Computed values

compound	symmetry	system	theory	result	measured
Ag₂KCs₃Sb₂	Pm, monoclinic	-	LAK	theoretical minimum direct band gap 1.405 eV	-
Ge₅C₃	Amm2, orthorhombic	at 10 GPa	vdW-DF	theoretical E_gap 0.0 eV	-
beta-gallium(III) oxide	C2/m, monoclinic	-	PBEsol	theoretical E_gap 2.2 eV	band gap = 4.9 eV (direct)
Mg3ZnO4	Pm-3m	-	LDA	theoretical minimum direct band gap 3.638 eV	-
Bi₃In₅	I4/mcm, tetragonal	at 4 GPa	r2SCAN	average volume per atom 27 Å³ per atom	-
Y4Sc3GaN8	P2/m	-	PBEsol	ρ_calc 5.556 g/cm3; mean NN distance 2.276 angstrom; a 5.697 angstrom; unit cell dimension b 3.280 angstrom; unit-cell edge length c 10.88 angstrom; angle β between the conventional lattice vectors a and c 98.73 °	-
HfSi₂C₃	P3m1, trigonal	-	PET-MAD-S 1.6 (machine-learned potential)	elastic stiffness c44 29.54 GPa; Poisson's ratio (Voigt–Reuss–Hill average) 0.320	-
PbSi₃C₂Ge₂	Cmm2, orthorhombic	-1% uniaxial strain along [001]	r2SCAN	longest Pb–X distance (X = first-shell neighbor) 2.680 angstrom; average Poisson strain 0.282 %	-